Task: estimate the HSE06 on r²SCAN geometries result for a Zn atom (bonded to 5 O; 3.39 Å from the defect) at interstitial H (charge -1; as H on metal; nearest metals Zn at 1.7 Å, Zn at 1.7 Å, Zn at 2.9 Å, Zn at 3.1 Å and Zn at 3.2 Å) in amorphous indium-zinc oxide (1:5 In:Zn) (remark: such values missed their lab check; a learned potential made the glass; usually not the lowest form at this charge).
Answer: quadrupole coupling C_Q of ⁶⁷Zn 24.6 MHz